Computed values

Compound, Space group, Theory, Small-sphere absorption in water over the 400–700 nm range [μm²/μm³], Small-sphere absorption in water over the 700–1350 nm range [μm²/μm³]
intermetallic YGa2, No. 74, DFT-r2SCAN, 11, 5.9
intermetallic AuSn2Bi, No. 63, r²SCAN+rVV10, 10, 2.5